Computed values

HfZrGeSnO8 in #82 by PBEsol (remark: doubtful: the cell is unstable against strain in DFT) -> elastic constant C11 216.8 GPa, elastic constant C12 345.4 GPa, elastic constant C13 122.8 GPa, elastic constant C33 316.9 GPa, elastic constant C44 5.60 GPa
RuTiAl2 in #225 by MACE-MPA-0 (machine-learned potential) (remark: doubtful: the cell is unstable against strain in DFT) -> elastic constant C11 113.6 GPa, elastic constant C12 174.0 GPa, elastic constant C44 86.38 GPa
CuCl in Fm-3m by revPBE -> elastic constant C11 42.04 GPa, elastic constant C12 50.71 GPa, elastic constant C44 10.21 GPa
ZrSnO4 in P-4m2 by PBE (remark: doubtful: the cell is unstable against strain in DFT) -> elastic constant C11 270.7 GPa, elastic constant C12 226.4 GPa, elastic constant C13 61.82 GPa, elastic constant C33 210.7 GPa, elastic constant C44 -197.9 GPa
LaB6 in #221 by PET-OMAD-S (machine-learned potential) -> elastic constant C11 277.0 GPa, elastic constant C12 156.5 GPa, elastic constant C44 -193.6 GPa; vs lab value: C11 474 GPa (single crystal, 200 K, ultrasonic), C12 18 GPa (single crystal, 200 K, ultrasonic), C44 84 GPa (single crystal, 200 K, ultrasonic)
Na2GeSnO4 in P-6m2 by MACE-MPA-0 (machine-learned potential) -> elastic constant C11 51.57 GPa, elastic constant C12 161.2 GPa, elastic constant C13 32.23 GPa, elastic constant C33 151.8 GPa, elastic constant C44 45.43 GPa
ZrSnS4 in P-4m2 by PET-MAD-S 1.6 (machine-learned potential) -> elastic constant C11 73.60 GPa, elastic constant C12 133.0 GPa, elastic constant C13 42.08 GPa, elastic constant C33 73.30 GPa, elastic constant C44 -27.63 GPa
KTe2Se6 in R-3m by PET-MAD-S 1.6 (machine-learned potential) -> elastic constant C11 26.93 GPa, elastic constant C12 21.94 GPa, elastic constant C13 14.42 GPa, elastic constant C33 41.74 GPa, elastic constant C44 0.16 GPa
TaMoN2 in #123 by MACE-MPA-0 (machine-learned potential) -> elastic constant C11 349.4 GPa, elastic constant C12 453.7 GPa, elastic constant C13 198.3 GPa, elastic constant C33 509.7 GPa, elastic constant C44 -42.78 GPa
RuCu2Al in Fm-3m by PET-OMat-S (machine-learned potential) -> elastic constant C11 159.1 GPa, elastic constant C12 173.7 GPa, elastic constant C44 106.2 GPa
CdMgAuSn in #216 by PET-MAD-S 1.6 (machine-learned potential) -> elastic constant C11 32.62 GPa, elastic constant C12 67.10 GPa, elastic constant C44 -20.74 GPa
Ni in Im-3m by EAM (force field) (remark: doubtful: the cell is unstable against strain in DFT) -> elastic constant C11 45.86 GPa, elastic constant C12 114.0 GPa, elastic constant C44 91.97 GPa
LiPbSn in P63/mmc by MACE-MPA-0 (machine-learned potential) -> elastic constant C11 43.91 GPa, elastic constant C12 56.52 GPa, elastic constant C13 8.87 GPa, elastic constant C33 67.66 GPa, elastic constant C44 4.78 GPa
CsLiI2 in #164 by PBE -> elastic constant C11 17.83 GPa, elastic constant C12 7.44 GPa, elastic constant C13 7.84 GPa, elastic constant C33 32.80 GPa, elastic constant C44 7.16 GPa
Hf4CSb4 in #139 by PET-OMat-S (machine-learned potential) -> elastic constant C11 82.14 GPa, elastic constant C12 47.12 GPa, elastic constant C13 52.04 GPa, elastic constant C33 114.8 GPa, elastic constant C44 -6.37 GPa
MgTiO3 in P4mm by PBEsol (remark: doubtful: the cell is unstable against strain in DFT) -> elastic constant C11 178.4 GPa, elastic constant C12 38.24 GPa, elastic constant C13 49.48 GPa, elastic constant C33 69.11 GPa, elastic constant C44 -156.9 GPa
ScBN2 in #156 by PBE (remark: doubtful: the cell is unstable against strain in DFT) -> elastic constant C11 -17640 GPa, elastic constant C12 17930 GPa, elastic constant C13 140.1 GPa, elastic constant C33 392.4 GPa, elastic constant C44 -1730 GPa
Sn2PbSeTe2 in #156 by PBE -> elastic constant C11 71.25 GPa, elastic constant C12 19.14 GPa, elastic constant C13 20.07 GPa, elastic constant C33 32.56 GPa, elastic constant C44 -98.10 GPa
Mg2Sb in #225 by PET-OMAD-S (machine-learned potential) -> elastic constant C11 27.85 GPa, elastic constant C12 44.37 GPa, elastic constant C44 -21.04 GPa
HfGeO4 in P-4m2 by MACE-MPA-0 (machine-learned potential) -> elastic constant C11 271.8 GPa, elastic constant C12 268.9 GPa, elastic constant C13 64.12 GPa, elastic constant C33 163.1 GPa, elastic constant C44 -302.7 GPa
TaMoCuAl5 in #123 by EAM (force field) -> elastic constant C11 113.2 GPa, elastic constant C12 126.3 GPa, elastic constant C13 83.35 GPa, elastic constant C33 97.87 GPa, elastic constant C44 40.26 GPa
Hg2Ga in #189 by SevenNet-l3i5 (machine-learned potential) -> elastic constant C11 28.58 GPa, elastic constant C12 31.24 GPa, elastic constant C13 24.55 GPa, elastic constant C33 22.37 GPa, elastic constant C44 -0.64 GPa
Au5HI4 in I4/mmm by PET-OMAD-S+D3(BJ) (machine-learned potential) (remark: doubtful: the cell is unstable against strain in DFT) -> elastic constant C11 17.72 GPa, elastic constant C12 24.49 GPa, elastic constant C13 26.81 GPa, elastic constant C33 82.59 GPa, elastic constant C44 -2.40 GPa
HfCoVSi2 in #119 by SevenNet-0 (machine-learned potential) -> elastic constant C11 179.9 GPa, elastic constant C12 184.7 GPa, elastic constant C13 155.1 GPa, elastic constant C33 267.8 GPa, elastic constant C44 56.75 GPa
Pb2SbI in P4/mmm by PET-MAD-S 1.6 (machine-learned potential) -> elastic constant C11 49.88 GPa, elastic constant C12 45.87 GPa, elastic constant C13 12.56 GPa, elastic constant C33 94.22 GPa, elastic constant C44 0.13 GPa
fluorite HfH2 by PBE (remark: doubtful: the cell is unstable against strain in DFT) -> elastic constant C11 90.43 GPa, elastic constant C12 178.2 GPa, elastic constant C44 -43.98 GPa
YAlPAs in #160 by PET-OMat-S (machine-learned potential) -> elastic constant C11 77.28 GPa, elastic constant C12 34.79 GPa, elastic constant C13 37.15 GPa, elastic constant C33 121.6 GPa, elastic constant C44 -4.76 GPa
TiNF in #216 by PET-MAD-S 1.6 (machine-learned potential) (remark: doubtful: the cell is unstable against strain in DFT) -> elastic constant C11 494.8 GPa, elastic constant C12 102.2 GPa, elastic constant C44 -981.7 GPa
Ta in #225 by PBE (remark: doubtful: the cell is unstable against strain in DFT) -> elastic constant C11 115.6 GPa, elastic constant C12 226.5 GPa, elastic constant C44 64.54 GPa
Cu2ClBr in #166 by SevenNet-0 (machine-learned potential) -> elastic constant C11 79.22 GPa, elastic constant C12 55.18 GPa, elastic constant C13 44.42 GPa, elastic constant C33 89.87 GPa, elastic constant C44 2.22 GPa
InGa4YN6 in P3m1 by MACE-MPA-0 (machine-learned potential) -> elastic constant C11 194.9 GPa, elastic constant C12 69.21 GPa, elastic constant C13 70.26 GPa, elastic constant C33 237.8 GPa, elastic constant C44 -168.4 GPa
SrPbTi2O6 in I4mm by MACE-MPA-0 (machine-learned potential) -> elastic constant C11 280.0 GPa, elastic constant C12 75.51 GPa, elastic constant C13 72.06 GPa, elastic constant C33 80.44 GPa, elastic constant C44 -9.96 GPa